First-principles data

## clean TiN(100), reaction [C7H8N]* + MoCl5 → Cl* + [C7H8N]MoCl4* at a full inhibitor layer of p-toluidine (bound by toluidine → C7H8N* + ½ H2; 5.6 per nm²), less one molecule per cell,, in-plane cell area 1.78 nm², pressure of the gas 10 Pa
transition-state theory on rev-vdW-DF2//r2SCAN+rVV10 results
remark: not checked against measurements; each molecule is taken to wait as the bound ion; from a constrained structure, not a true saddle; in the adsorbed product the ligand only bridges to the surface; the adsorbed precursor is ionized, so this holds only at about one per cell; the product can fall back, so it assumes a further step that takes 1 s; the top may be a constrained point on the way into the layer; the top of the way in, as none of the reaction's own was located; with estimated vibrations
log₁₀ of the net reaction rate per surface site (s⁻¹) at 250 °C, side reactions ignored: -13.7
log₁₀ of the net reaction rate per surface site (s⁻¹) at 400 °C, side reactions ignored: -12.7
log₁₀ of the net reaction rate per surface site (s⁻¹) at 550 °C, side reactions ignored: -13.1

## amorphous Al2O3 surface with an OH density of 7.2 nm⁻² and chemisorbed O-Mo(PhEt)(PhEt·H)* formed when Mo(PhEt)2 reacts at O-H* with H transferred to one ethylbenzene ligand, reaction Mo(PhEt)(PhEt·H)* + H2 → Mo(PhEt·H)(H2)* + PhEt, 2.22 nm² surface unit cell
optB88-vdW//r2SCAN+rVV10 results
remark: not checked against measurements; one patch of a glass that a learned potential made; the slab has a lower form
ΔE, separated reactants → separated products: 2.27 eV

## W(110) (clean surface), reaction C4H12NSi* → CH3* + C3H9NSi* at a full inhibitor layer of bis(dimethylamino)dimethylsilane (bound by SiMe2(NMe2)2 → SiC4H12N* + C2H6N*; 1.3 per nm²), 1.48 nm² surface unit cell
optB88-vdW//r2SCAN+rVV10 results
remark: r2SCAN+rVV10 missed its lab check on layers' densities and losses
activation energy barrier: 0.76 eV

## amorphous HfO2 with 6.7 OH per nm², (cyclopentadienyl)tris(dimethylamido)hafnium adsorbed on a full inhibitor layer of 1,2,4-triazole (bound by triazole + OH* → C2H2N3* + H2O; 4.2 per nm²), less one molecule per cell,, 1.19 nm² cell
ωB97M-V//r2SCAN+rVV10 results
remark: not checked against measurements; one patch of a glass that a learned potential made
molecular ΔE_ads (negative for binding): -1.10 eV

## Cu(111) (clean surface), reaction Ru(chd)(CO)3 → Ru(CO)3* + chd* (Ru(chd)(CO)3 = tricarbonyl(1,3-cyclohexadiene)ruthenium), in-plane cell area 0.88 nm², pressure of the gas 10 Pa
transition-state theory on r2SCAN+rVV10 results
remark: this method missed its lab check on sticking probabilities; a lower path may exist; a lower, reacted state exists; crowded by its periodic images
log10 of the backward rate constant (s⁻¹) at 250 °C: 5.8
log10 of the site-normalized forward reaction rate in s⁻¹ at 250 °C, treating the reaction as irreversible: 4.2

## methylated a-SiO2 representing SiOCH, with surface densities of 2.8 nm⁻² for Si-CH3 and 1.4 nm⁻² for OH, TiI4 adsorbed on a full inhibitor layer of (dimethylamino)trimethylsilane (bound by SiMe3(NMe2) + H* → SiC3H9* + C2H7N; 0.7 per nm²), 1.45 nm² surface unit cell
ωB97M-V//r2SCAN+rVV10 results
remark: not checked against measurements; one patch of a glass that a learned potential made; the slab may have a lower form
molecular ΔE_ads (negative for binding): -0.72 eV

## hydroxylated hexagonal La2O3(0001), with 10.0 OH per nm², reaction MoO2Cl2 → MoO2Cl* + Cl* at a full inhibitor layer of aniline (bound by aniline + OH* → C6H6N* + H2O; 3.3 per nm²), less one molecule per cell,, 1.20 nm² cell, gas at 10 Pa
transition-state theory on HSE06-D3(BJ)//r2SCAN+rVV10 results
remark: not checked against measurements; from a constrained structure, not a true saddle; the product can fall back, so it assumes a further step that takes 1 s; the slab has a lower form; the surface has many forms, and lower ones may exist; with estimated vibrations
log₁₀ of the net reaction rate per surface site (s⁻¹) at 250 °C, side reactions ignored: 0.3
log₁₀ of the net reaction rate per surface site (s⁻¹) at 400 °C, side reactions ignored: -2.0
log₁₀ of the net reaction rate per surface site (s⁻¹) at 550 °C, side reactions ignored: -4.3

## (0001) surface of β-Si3N4 bearing 6.0 Si-H bonds and 6.0 NH groups per square nanometer, reaction Ru(tmm)(CO)3 → Ru(tmm)(CO)2* + CO (Ru(tmm)(CO)3 = tricarbonyl(trimethylenemethane)ruthenium), 1.50 nm² surface unit cell
ωB97M-V//r2SCAN+rVV10 results
remark: not checked against measurements
ΔE, separated reactants → separated products: 0.77 eV

## Ru(0001) (clean surface), reaction Ru(acac)2(CO)2 → Ru(acac)2(CO)* + CO* (Ru(acac)2(CO)2 = bis(acetylacetonato)dicarbonylruthenium) at a full inhibitor layer of acetic acid (bound by AcOH → C2H3O2* + ½ H2; 7.6 per nm²), less one molecule per cell,, 1.57 nm² surface unit cell
optB88-vdW//r2SCAN+rVV10 results
remark: not checked against measurements; the inhibitors move aside, over an unknown barrier
final-state energy with products adsorbed, relative to reactants at infinite separation: 0.72 eV

## a-Si2N2O surface with 1.7 NH2 nm⁻², 3.4 OH nm⁻² and 3.4 NH nm⁻², (1-ethyl-1,4-cyclohexadiene)(ethylbenzene)ruthenium adsorbed, 1.18 nm² surface unit cell
transition-state theory on r2SCAN+rVV10 results
remark: not checked against measurements; one patch of a glass that a learned potential made; the slab has a lower form
Arrhenius activation energy of molecular desorption at 250 °C: 0.87 eV
log10(A_des / s⁻¹) for molecular desorption at 250 °C: 18.2
log10 of the first-order rate constant for molecular desorption in s⁻¹ at 150 °C: 7.9
log10 of the first-order rate constant for molecular desorption in s⁻¹ at 250 °C: 9.9
log10 of the first-order rate constant for molecular desorption in s⁻¹ at 350 °C: 11.2
log10 of the first-order rate constant for molecular desorption in s⁻¹ at 450 °C: 12.1

## Ru(0001) surface covered by disordered RuO2 with 3.8 OH/nm² (Ru native-oxide model), reaction [C5H7O2]* + Ru(tmm)(CO)3 → [C5H7O2]Ru(tmm)(CO)2* + CO (Ru(tmm)(CO)3 = tricarbonyl(trimethylenemethane)ruthenium) at a full inhibitor layer of acetylacetone (enol) (bound by Hacac + OH* → C5H7O2* + H2O; 2.5 per nm²), less one molecule per cell,, in-plane cell area 1.57 nm², pressure of the gas 10 Pa
transition-state theory on r2SCAN+rVV10 results
remark: not checked against measurements; a structure isn't fully relaxed; an upper limit; from a constrained structure, not a true saddle; one patch of a glass that a learned potential made; the true top may be higher; with estimated vibrations
lg(A/s⁻¹) for the forward reaction of the adsorbed reactant, T = 250 °C: 12.4
log10 of the first-order rate constant for reaction of the adsorbed species, in s⁻¹, at 250 °C: -15.5

## amorphous MoO3 with 4.1 OH per nm² (a model of molybdenum's native oxide), reaction Ru(EtCp)2 → C14H17Ru* + H* (by C-H scission; Ru(EtCp)2 = bis(ethylcyclopentadienyl)ruthenium) at a full inhibitor layer of butanethiol (bound by BuSH + OH* → C4H9S* + H2O; 4.1 per nm²), 1.46 nm² cell, gas at 10 Pa
transition-state theory on HSE06-D3(BJ)//r2SCAN+rVV10 results
remark: not checked against measurements; a higher saddle may lie on the way; a surface atom is drawn up, over an unknown barrier; from a constrained structure, not a true saddle; its electronic state is in doubt; one patch of a glass that a learned potential made; with estimated vibrations
E_a(from adsorbed state, 250 °C) in the Arrhenius rate law: 2.20 eV
log10 of the first-order rate constant for reaction of the adsorbed species, in s⁻¹, at 250 °C: -7.6
log10 of the backward rate constant (s⁻¹) at 250 °C: 4.6
log10 of the site-normalized forward reaction rate in s⁻¹ at 250 °C, treating the reaction as irreversible: -13.7